Computed values

With r2SCAN+U shifted to the HSE06 gap, we obtain for rhombohedral FeO$_{8}$S$_{2}$Tl (R-3) a direct absorption onset at α = 1 μm⁻¹ of 3.25 eV, a calculated onset energy in excess of the band gap E$_{g}$ of 0.04 eV, a direct absorption onset at α = 10 μm⁻¹ of 3.68 eV, a direct absorption coefficient at 589 nm of 0.00 per μm and an ideal PCE at 0.5 μm absorber thickness (direct transitions only) of 2.5 %. With r2SCAN, we obtain for cubic CuNi$_{2}$Se$_{4}$ (Fd-3m) a 450 nm reflectance of 48 %, a 550 nm reflectance of 51 %, a 633 nm reflectance of 52 % and a 650 nm reflectance of 52 %. Calculations on tetragonal CaF$_{8}$Li$_{2}$Pu (I-4) with r2SCAN+U yield an enthalpy of formation of -3.77 eV/atom. With r2SCAN, we obtain for monoclinic F$_{5}$PtSr (C2/c) an average QTAIM atomic volume of Sr of 17.6 Å3, an average QTAIM atomic volume of Pt of 14.9 Å3 and an average QTAIM atomic volume of F of 16.4 Å3.